Calculated properties

DD-r²SCAN predicts that a substitutional Sb impurity at the Ga site (SbGa) in CuAu-I ordered In₀.₅Ga₀.₅As (ordered alloy, lowest-energy configuration for each charge state) (remark: not checked against measurements) has a double donor level (+2/+1) above Ev of 0.44 eV, a pressure coefficient of the (+2/+1) charge transition level with respect to the valence band edge of 10 meV/GPa and a pressure coefficient of the depth of the (+2/+1) charge transition level below the conduction band edge of 89 meV/GPa.
HSEsol gives Nb on Hf's site next to Sc on Hf's site in monoclinic HfO2 in P21/c (in its lowest form at each charge) (remark: not checked against measurements) a donor level (+1/0) above Ev of 0.32 eV, a pressure coefficient of the (+1/0) charge transition level with respect to the valence band edge of -1 meV/GPa and a pressure coefficient of the depth of the (+1/0) charge transition level below the conduction band edge of 12 meV/GPa.